compound, symmetry, theory, remark, result
ZrAl, Cmcm, r²SCAN, not checked against measurements; uses lower magnetic states in which it wasn't relaxed, Schottky defect formation energy per formula unit (defects far apart) 5.23 eV; antisite pair formation energy (defects far apart) 2.74 eV; Zr Frenkel pair formation energy (defects far apart) 6.96 eV; Al Frenkel pair formation energy (defects far apart) 4.85 eV
yttrium monosilicide, #63, r²SCAN, not checked against measurements; uses lower magnetic states in which it wasn't relaxed, Schottky defect formation energy per formula unit (defects far apart) 4.16 eV; antisite pair formation energy (defects far apart) 7.46 eV; Y Frenkel pair formation energy (defects far apart) 8.64 eV; Si Frenkel pair formation energy (defects far apart) 5.26 eV